At the r2SCAN ΔSCF on r2SCAN+rVV10 geometries level, a surface Hf atom (bonded to 6 O, and to N of the adsorbate; 1.5 Å below the adsorbate-free surface's top heavy atom) beside the adsorbed product of the step O-H* + Ta(NMe2)5 → O-Ta(NMe2)4* + HNMe2 on HfO$_2$(-111) (monoclinic, hydroxylated, 2.3 terminal OH nm⁻² + 2.3 bridging OH nm⁻²) (adsorbed at an areal density of 0.76/nm²) (remark: its lab check passed, but had no case like this; the product may have lower forms; less sure for a transition metal in a compound) shows a Hf 4f7/2 binding energy shift relative to the substrate peak of 0.01 eV, a Hf 4f7/2 core-level shift excluding final-state screening, relative to the same line of the substrate of 0.07 eV and a final-state contribution to the Hf 4f7/2 core-level shift relative to the substrate peak of -0.06 eV.